Computed values

compound, case, method, remark, result
bare W(110), "hexafluoroacetylacetone (enol) adsorbed, 1.13 nm² cell", rev-vdW-DF2//r2SCAN+rVV10, this method missed its lab check on desorption, molecular adsorption energy (negative if bound) -3.19 eV
monoclinic (P21/c) HfO2 with Cd on 9.38% of the cation sites and compensating vacancies on 4.69% of the O sites, "stress-free, one quasi-random Hf29Cd3O61 cell", r2SCAN+rVV10, -, mean Bader charge of Cd 1.32 e; mean Bader charge of Hf 2.71 e; mean Bader charge of O -1.35 e
Ni grown pseudomorphically on Nb(110), -, rev-vdW-DF2, the same calculation in r2SCAN+rVV10 missed its lab check on wetting; the program warned about an electronic state, binding energy per atom of the first monolayer against free atoms (positive if bound) 5.04 eV
"isolated Ir adatom on the clean (010) surface of NiSi (space group Pnma, shortest axis b)", -, RPBE, "the same calculation in r2SCAN+rVV10 missed its lab check on barriers; the adatom is metastable, as it's lower once it enters or rearranges the surface; probably depends on the cell's size; the thin slab distorts; the surface is metastable, as it has a lower form", hopping diffusion barrier in the easiest direction 1.602 eV; hopping diffusion barrier in the second easiest direction 2.886 eV